Simulation summary

We ran Boltzmann equation in the hybrid HSE06 on TiVO3 (R-3) (temperature: 600) and found that its average phonon broadening relative to mode frequency at 600 K from the BTE with the HSE06 hybrid functional is 3.84 % and its relative coherence contribution to the lattice thermal conductivity at 600 K (BTE, HSE06) is 10.53 %.

We ran Boltzmann equation in the hybrid HSE06 on Cr2SiO5 (P-1) (temperature: 600) and found that its average phonon broadening relative to mode frequency at 600 K from the BTE with the HSE06 hybrid functional is 1.47 % and its relative coherence contribution to the lattice thermal conductivity at 600 K (BTE, HSE06) is 5.33 %.

We ran Boltzmann equation in the hybrid HSE06 on V2SiO4 (Fd-3m, cubic) (temperature: 600) and found that its average phonon broadening relative to mode frequency at 600 K from the BTE with the HSE06 hybrid functional is 1.97 % and its relative coherence contribution to the lattice thermal conductivity at 600 K (BTE, HSE06) is 5.34 %.

We ran Boltzmann equation in the hybrid HSE06 on LaCrO3 (R-3c) (temperature: 600) and found that its average phonon broadening relative to mode frequency at 600 K from the BTE with the HSE06 hybrid functional is 6.63 % and its relative coherence contribution to the lattice thermal conductivity at 600 K (BTE, HSE06) is 29.57 %.